| Crystal | System | Functional | new O–Al bond length in the product [Å] | new H–O bond length in the product [Å] |
|---|---|---|---|---|
| clean α-Al₂O₃(0001) | ligand transfer O* + Hacnac → O-H* + acnac* (acnac = 4-iminopent-2-en-2-olate), which hands acnac to a top Al atom (originally bonded to 3 O), 1.37 nm² cell | r²SCAN+rVV10 | 1.80 | 0.97 |